Computed values

Calculations on the cesium sodium lithium selenide Cs2NaLiSe2 in P-4m2 with PET-OMAD-S+D3(BJ) (machine-learned potential) yield a mean atomic volume of 28.5 A^3/atom.

Calculations on the titanium zirconium nitride Ti4ZrN4 in I4/m (-3% (001) biaxial strain) with r²SCAN yield an elastic strain energy of 32.42 meV per atom and an avg. in-plane stress (+ = tension) of -15.69 GPa.